Computed values

- Cu on In's site in free-standing monolayer InSe: DFT-HSE06 (remark: not checked against measurements) formation energy when neutral (from fcc Cu and solid In) 1.49 eV